Simulation summary

the reaction of HCl with Ge(OH)3–OSiH3 (model compound for oxidized SiGe) that cleaves the Ge–O linkage in aqueous solution (microsolvated by 3 additional H2O, c(preassociated etchant) = 1 mol/L, associative path) was studied in DLPNO-CCSD(T)/CBS//B3LYP-D4 plus ωB97M-V/SMD solvation (remark: this method missed its lab check), where its Gibbs energy of the reactant complex relative to the separated reactants (25 °C) equals 12.9 kJ/mol, its Gibbs energy of the first transition state relative to the separated reactants (Ge-Cl forms, 25 °C) equals 34.9 kJ/mol, its Gibbs energy of the first intermediate relative to the separated reactants (adduct, 25 °C) equals 29.6 kJ/mol, its Gibbs energy of the second transition state relative to the separated reactants (2 H transfers, 25 °C) equals 39.9 kJ/mol, its Gibbs energy of the second intermediate relative to the separated reactants (adduct, 25 °C) equals 36.8 kJ/mol and its Gibbs energy of the third transition state relative to the separated reactants (Ge-O breaks, 25 °C) equals 35.0 kJ/mol.

the aqueous cleavage of the Si-B bond of SiH2(OH)-BH3⁻ (a cluster model of boron-doped silicon) by F⁻ (3 further explicit waters, etchant at 1 mol/L, direct path with no adduct) was studied in PBE0-D3(BJ)/SMD//B3LYP-D4 (remark: this method missed its lab check; continuum solvation is poor at so high a charge), where its Gibbs energy of the reactant complex relative to the separated reactants (25 °C) equals 22.8 kJ/mol, its Gibbs energy of the first transition state relative to the separated reactants (H transfer, 25 °C) equals 146.7 kJ/mol, its Gibbs energy of the intermediate relative to the separated reactants (with the bond whole, 25 °C) equals 79.9 kJ/mol, its Gibbs energy of the second transition state relative to the separated reactants (Si-F forms and Si-B breaks, 25 °C) equals 97.5 kJ/mol and its Gibbs energy of the product complex relative to the separated reactants (25 °C) equals -45.5 kJ/mol.

Within DLPNO-CCSD(T)/CBS//B3LYP-D4 plus ωB97M-V/SMD solvation, Si–Sn bond cleavage in SiH3-SnH3 (a cluster model of SiGeSn) by HF in aqueous solution (3 added explicit waters, c(etchant) = 1 mol/L, along the associative path) (remark: this method missed its lab check) is found to have a Gibbs energy of the reactant complex relative to the separated reactants (25 °C) of 32.9 kJ/mol, a Gibbs energy of the first transition state relative to the separated reactants (Si-F forms and 2 H transfers, 25 °C) of 76.3 kJ/mol, a Gibbs energy of the first intermediate relative to the separated reactants (adduct, 25 °C) of 74.4 kJ/mol, a Gibbs energy of the second intermediate relative to the separated reactants (with the bond broken and a new group on the center, 25 °C) of 71.5 kJ/mol, a Gibbs energy of the third transition state relative to the separated reactants (2 H transfers, 25 °C) of 75.3 kJ/mol and a Gibbs energy of the product complex relative to the separated reactants (25 °C) of -33.0 kJ/mol.

Within PBE0-D3(BJ)/SMD//B3LYP-D4, the aqueous cleavage of the Hf-N bond of Hf(OH)3-NH2 (a cluster model of the oxidised surface of a nitride of Hf) by F⁻ (3 further explicit waters, etchant at 1 mol/L, a path on which the metal first binds the new group) (remark: this method missed its lab check; includes the metal's uptake of water; the metal may hold too few waters) is found to have a Gibbs energy of the reactant complex relative to the separated reactants (25 °C) of -90.2 kJ/mol, a Gibbs energy of the first transition state relative to the separated reactants (Hf-F forms, 25 °C) of -57.4 kJ/mol, a Gibbs energy of the intermediate relative to the separated reactants (with the bond whole and a new group other than water on the metal, 25 °C) of -124.7 kJ/mol, a Gibbs energy of the second transition state relative to the separated reactants (Hf-N breaks, 25 °C) of -82.7 kJ/mol and a Gibbs energy of the product complex relative to the separated reactants (25 °C) of -108.8 kJ/mol.

Within PBE0-D3(BJ)/SMD//B3LYP-D4, the aqueous oxidation of the In-Sb bond of In(OH)2(H2O)-SbH2 (a cluster model of InSb) by H2O2 (3 further explicit waters, etchant at 1 mol/L, multistep oxidation) (remark: this method missed its lab check; includes the metal's uptake of water; the metal may hold too few waters) is found to have a Gibbs energy of the reactant complex relative to the separated reactants (25 °C) of -15.5 kJ/mol, a Gibbs energy of the first transition state relative to the separated reactants (In-O forms and 2 H transfers, 25 °C) of 12.9 kJ/mol, a Gibbs energy of the intermediate relative to the separated reactants (with the bond whole and a new group other than water on the metal, 25 °C) of -9.6 kJ/mol, a Gibbs energy of the second transition state relative to the separated reactants (Sb-O forms, In-Sb breaks, O-O breaks and H transfer, 25 °C) of 87.6 kJ/mol and a Gibbs energy of the product complex relative to the separated reactants (25 °C) of -277.9 kJ/mol.

Within ωB97M-V/C-PCM//B3LYP-D4, the Si-N cleavage reaction in silicon nitride wet etching by aqueous HF2⁻ (model cluster Si(NH2)F2-NH2) (3 added explicit waters, c(etchant) = 1 mol/L, along the associative path) (remark: this method missed its lab check) is found to have a Gibbs energy of the reactant complex relative to the separated reactants (25 °C) of 32.2 kJ/mol, a Gibbs energy of the first transition state relative to the separated reactants (Si-F forms, 25 °C) of 45.7 kJ/mol, a Gibbs energy of the first intermediate relative to the separated reactants (adduct, 25 °C) of 4.9 kJ/mol, a Gibbs energy of the second transition state relative to the separated reactants (2 H transfers, 25 °C) of 14.3 kJ/mol, a Gibbs energy of the second intermediate relative to the separated reactants (adduct, 25 °C) of -21.7 kJ/mol and a Gibbs energy of the third transition state relative to the separated reactants (Si-F forms, 25 °C) of 3.4 kJ/mol.

the breaking of the silicon-silicon bond in Si(OH)F2-SiH3 (a molecular model of silicon) by the OH⁻ ion in water (3 added explicit waters, c(etchant) = 1 mol/L, along the associative path) was studied in ωB97M-V/C-PCM//B3LYP-D4 (remark: this method missed its lab check), where its Gibbs energy of the reactant complex relative to the separated reactants (25 °C) equals -36.7 kJ/mol, its Gibbs energy of the first transition state relative to the separated reactants (Si-O forms and 2 H transfers, 25 °C) equals 9.0 kJ/mol, its Gibbs energy of the intermediate relative to the separated reactants (adduct, 25 °C) equals -56.3 kJ/mol, its Gibbs energy of the second transition state relative to the separated reactants (Si-Si breaks and H transfer, 25 °C) equals -12.1 kJ/mol and its Gibbs energy of the product complex relative to the separated reactants (25 °C) equals -168.4 kJ/mol.

Within r2SCAN-D4/SMD//B3LYP-D4, the Ge-Sn bond-breaking step in wet etching of GeSn (modeled by the GeH2(OH)-SnH3 cluster) by liquid water (+3 explicit H2O, pure H2O, direct, no adduct) (remark: this method missed its lab check) is found to have a Gibbs energy of the reactant complex relative to the separated reactants (25 °C) of 12.6 kJ/mol, a Gibbs energy of the first transition state relative to the separated reactants (Ge-O forms and Ge-Sn breaks, 25 °C) of 108.8 kJ/mol, a Gibbs energy of the intermediate relative to the separated reactants (with the bond broken and a new group on the center, 25 °C) of 96.3 kJ/mol, a Gibbs energy of the second transition state relative to the separated reactants (H transfer, 25 °C) of 99.7 kJ/mol and a Gibbs energy of the product complex relative to the separated reactants (25 °C) of 26.1 kJ/mol.